Formula	Space group	System	Method	Remark	Result
interstitial O near the interface of nitrided SiO2 on Si(110)	-	9.4 Å into the Si from interface 2, bonded to 2 Si at charge 0	HISS	one site in one model; shallow levels aren't counted	stable charge across the gap of Si 0.00 e
Si(100)-(2×1), with one H on each dimer atom, after adding 5.1 HCl per nm²	-	one impact of a neutral 25 eV Ar atom, incident along the normal, aimed at a point 0.1 Å from the highest Si atom, on a line that passes 1.65 Å from Cl 1.1 Å above the top and 0.10 Å from Si at the top, slab at 0 K	r²SCAN molecular dynamics	not checked against measurements; one trajectory, not a mean	kinetic energy of the reflected Ar 1.84 eV; share of its energy that the reflected Ar keeps 7.4 %; exit angle of the reflected Ar (from the normal) 23 degrees; scattering angle of the reflected Ar (from its incident direction) 157 degrees; kinetic energy of the SiCl2 ejected from the front 1.11 eV; exit angle of the SiCl2 ejected from the front (from the normal) 30 degrees
aqueous [Ba(C2H5O7P2)(H2O)6]⁻	-	distorted dodecahedral, singlet, ligand bound by 2 phosphoryl O, protonated at alcohol O and phosphoryl O; ligand, in any protonation state: 1-hydroxyethane-1,1-diphosphonate	ωB97M-V/SMD//B3LYP-D4 with no outer waters	-	lowest Wiberg bond order from Ba to the ligand's phosphoryl O 0.04; highest Wiberg bond order from Ba to the ligand's phosphoryl O 0.06; lowest Wiberg bond order from Ba to water 0.03; highest Wiberg bond order from Ba to water 0.04
amorphous SiO2 with 4.1 OH groups/nm²	-	O atom (bonded to C and Hf; one of 4 alike) of intact adsorbed Hf(OEt)4, coverage 0.34 per nm²	PBEsol ΔSCF on r²SCAN+rVV10 geometries	its lab check passed, but had no case like this; one small patch, and a learned potential made the glass; the surface is metastable, as it has a lower form; at best metastable, as a reacted form is lower	core-level O 1s binding energy (from the vacuum level of the adsorbate-free surface, calibrated to one measured line) 536.85 eV; core-level O 1s binding-energy shift (relative to the substrate's own line) -1.31 eV
reaction Ru(CH2CHCHCH2)(PhEt)* → Ru(CH2CHCHCH2)* + PhEt* on Ru(0001) precovered with 7.5 CO per nm²	-	1.59 nm² cell, PhEt: ethylbenzene	optB88-vdW//rev-vdW-DF2	the same calculation in rev-vdW-DF2 missed its lab check on clean surfaces' barriers; an adsorbate's ring lies on the surface, and has nearly left its metal; an adsorbed state may be short-lived	activation barrier from the adsorbed reactant 0.52 eV
reaction TiCpCl3(g) + 3 Al(C2H5)3(g) → TiAl(s) + AlCp(g) + AlCl3(g) + 9 C2H4(g) + 9/2 H2(g)	-	-	optB88-vdW//rev-vdW-DF2	this method missed its lab check, putting depositions too far uphill	electronic reaction energy 9.82 eV; reaction free energy with each gas at 1 bar (200 °C) 1.38 eV; reaction free energy with each gas at 1 bar (300 °C) -0.10 eV; reaction free energy with each gas at 1 bar (400 °C) -1.56 eV
Nb_4 cluster on the clean m-HfO2(-111) surface	-	unreacted with the surface	PBEsol	the same calculation in r2SCAN+rVV10 missed its lab check	energy of the heaped or upright form less the flat-lying form 0.42 eV
β-Si3N4(0001) termination carrying 6.0 OH + 6.0 NH per nm²	-	C atom (bonded to 3 H and Al; one of 3 alike) of intact adsorbed AlMe3, coverage 0.67 per nm²	HSE06 ΔSCF on r²SCAN+rVV10 geometries	its lab check passed, but had no case like this; the surface is metastable, as it has a lower form	core-level C 1s binding energy (from the vacuum level of the adsorbate-free surface, calibrated to one measured line) 288.50 eV
Cu substituting for Si at the Σ9 (221)[1-10] symmetric tilt grain boundary in fluorite CoSi2	-	2.36 solute atoms per nm²	LAK + Landauer transport	the same calculation in r2SCAN missed its lab check on pure metals' clean boundaries; may not be converged	specific resistance added to the clean boundary's -0.27 fΩ m²; specific resistance 1.79 fΩ m²; mean electron reflection probability 59.1 %; Landauer conductance per area 0.3306 ×10¹⁵ S/m²
AlH3F adsorbed on Al/Ru-terminated RuAl(110)	-	-	rev-vdW-DF2	-	shortest bond from adsorbate Al to surface Ru 2.57 Å; shortest bond from adsorbate Al to surface Al 2.74 Å; shortest bond from adsorbate F to surface Al 1.94 Å; shortest bond from adsorbate H to surface Ru 1.67 Å; Al-F bond length within the adsorbate 1.84 Å; longest Al-H bond length within the adsorbate 1.95 Å
In2O3 (Ia-3) doped with bismuth to 9.5×10²⁰ cm⁻³ (3.12% of the indium sites)	-	periodic array of neutral dopants, site beside 6 O, at the undoped r2SCAN lattice, site symmetry -3, no spin-orbit coupling	LAK on r²SCAN geometries	not checked against measurements; another form is close in energy, and other methods may prefer it; one dopant per cell can't show mixed charge states	number of free carriers per dopant in the host's bands 0.00
Bi at the Σ11 (332)[1-10] symmetric tilt grain boundary in bcc Mo	-	one solute atom per 0.93 nm²	r²SCAN	this method missed its lab check	segregation energy from a substitutional site in bulk Mo (negative if bound) (most stable site) -1.41 eV
acidic hydrolysis of Si(CH2Cl)(CH3)2-OSiH3 at the Si-O bond by H3O⁺ in water (cluster model of a silylated oxide or low-k film)	-	3 further explicit waters, etchant at 1 mol/L, direct path with no adduct	r²SCAN-D4/SMD//B3LYP-D4	this method missed its lab check; probably too high, as the hydronium must stay beside the bond	Gibbs energy barrier at 25 °C (largest rise from the reactants or any minimum reached first) 102.7 kJ/mol; log10 of the Eyring rate per bond in s⁻¹ (25 °C, 1 mol/L of etchant) -5.2
SiH3N(CH3)2/Si-terminated NiSi2(111) with an Ni precoverage of 15.6 nm⁻²	-	1.15 nm² cell	RPBE//rev-vdW-DF2	the same calculation in rev-vdW-DF2 missed its lab check on clean surfaces	adsorption energy (negative if bound) -1.07 eV
heavily Be-doped InAlP2 (P-4m2) with 3.12% substitution on the Al sublattice (3.4×10²⁰ cm⁻³)	-	ordered alloy, periodic array of neutral dopants, at the undoped r2SCAN lattice	r²SCAN	not checked against measurements	mean linear lattice strain if the cell were freed -0.125 %; lattice strain along c if the cell were freed 0.022 %; lattice strain perpendicular to c if the cell were freed -0.199 %; linear lattice strain per dopant density -3.68 Å³; calculated change in the band gap from the dopants' lattice strain alone -0.014 eV
monoclinic ZrO2	P21/c	Ge on Zr's site next to Ge on Zr's site, charge -1, spin 1/2, about C1 symmetry, nucleus: Ge with 5 O at 1.85 to 1.97 Å, part of the defect, 4.15 Å from the atom with the most spin	r²SCAN on HSE06 geometries	this charge is never the stable one; the isotropic part lacks core polarization	isotropic ⁷³Ge hyperfine coupling a -3.20 MHz; axial ⁷³Ge hyperfine coupling b (A∥ = a + 2b) -0.07 MHz